First-principles data

DFT-r2SCAN gives Janus monolayer SiGeSe2 of SnS type with Si–Se in the top sublayer and Ge–Se in the bottom sublayer (without the polar distortion, lattice held at that of the polar form) (remark: not checked against measurements; the gap closes away from the polar form, so it's sensitive to the k-mesh) an energy relative to the polar phase of 1041.93 meV per 4-atom cell.
HSE06 on r²SCAN+rVV10 geometries predicts that an SnS-type monolayer of SnGeSeTe (Ge and Se above, Sn and Te below) (in a form with no polar shift, on the polar form's lattice) (remark: not checked against measurements) has an energy relative to the polar phase of 437.54 meV per 4-atom cell.
DFT-PBEsol gives Janus monolayer SnSiTe2 of SnS type with Si–Te in the top sublayer and Sn–Te in the bottom sublayer (diagonal-polar structure, own optimized cell) (remark: not checked against measurements) an energy relative to the polar phase of 13.13 meV per 4-atom cell.
DFT-PBEsol predicts that a Janus monolayer of SnS-type Si2SSe with the SiS half above and the SiSe half below (in a form with the cell's two metals shifted opposite ways, on the polar form's lattice) (remark: not checked against measurements; the gap closes away from the polar form, so it's sensitive to the k-mesh; the gap closes, so it's sensitive to the k-mesh) has an energy relative to the polar phase of 235.22 meV per 4-atom cell.
DFT (LDA) gives a two-dimensional SnTe monolayer with the SnS-type lattice (at +4% strain along the zigzag axis with the other axis held, in a form that is relaxed from a start with the two planes slid opposite ways, and the metals close together between the chalcogens, on the polar form's lattice) (remark: not checked against measurements; the gap closes, so it's sensitive to the k-mesh; the polar form is unstable) an energy relative to the polar phase of 334.32 meV per 4-atom cell.
DFT-PBEsol predicts that a two-dimensional GeTe monolayer with the SnS-type lattice (diagonal-polar structure, own optimized cell) (remark: not checked against measurements; the gap closes, so it's sensitive to the k-mesh) has an energy relative to the polar phase of 2.66 meV per 4-atom cell.
DFT (LDA) gives an SnS-type monolayer of SnSiSeTe (Si and Se above, Sn and Te below) (in a form that is relaxed from a start with the two planes slid opposite ways, and the metals close together between the chalcogens, on the polar form's lattice) (remark: not checked against measurements; the gap closes away from the polar form, so it's sensitive to the k-mesh) an energy relative to the polar phase of -413.78 meV per 4-atom cell.
HSE06 on r²SCAN+rVV10 geometries gives an SnS-type monolayer of SnGeSSe (Ge and Se above, Sn and S below) (in a form with no polar shift, on the polar form's lattice) (remark: not checked against measurements) an energy relative to the polar phase of 291.77 meV per 4-atom cell.
r²SCAN+rVV10 gives 1L PbSnSSe (SnS-type, top Sn/S, bottom Pb/Se) (diagonal-polar structure, own optimized cell) (remark: not checked against measurements) an energy relative to the polar phase of 21.83 meV per 4-atom cell.
r²SCAN+rVV10 predicts that an SnS-type monolayer of PbSe (in a form with no polar shift, on the polar form's lattice) (remark: not checked against measurements; it has no polar well) has an energy relative to the polar phase of 0.00 meV per 4-atom cell.
DFT (LDA) gives Janus monolayer SnGeS2 of SnS type with Ge–S in the top sublayer and Sn–S in the bottom sublayer (polar shift rotated to zigzag, polar-phase lattice parameters) (remark: not checked against measurements) an energy relative to the polar phase of 63.68 meV per 4-atom cell.